Calculated properties

- K adsorbed on free-standing single-layer 2H-WS$_{2}$: r2SCAN+rVV10 stable charge state at midgap Fermi level 1 e
- an O vacancy near the interface of amorphous HfO2 on amorphous In3GaZn2O8, 3.4 Å into the amorphous HfO2 from interface 1, at a site bonded to 3 Hf, Fermi level at the VBM of amorphous In3GaZn2O8, against O2 molecules: HISS (remark: one site in one model; not checked against measurements) E^f (q = 0) 6.44 eV
- Nb(CH3NCH2)(N(CH3)2)4 adsorbed on Si-terminated NbSi2(10-12): rev-vdW-DF2 (remark: this method missed its lab check) formation energy relative to Nb(s), CH$_{4}$(g), NH$_{3}$(g) and H$_{2}$(g) 7.58 eV
- hydroxylated α-Al$_{2}$O$_{3}$(0001) surface with 15.3 bridging OH groups per nm², band of the O-H stretch of hydrogen-bonded OH bonded to two Al (one mode per cell) at the reacting site after the step O-H* + MoOCl4 → O-MoOCl3* + HCl, A$_{cell}$ = 1.4 nm²: PBEsol (remark: the product may have lower forms) average bond length for the stretching mode 0.979 angstrom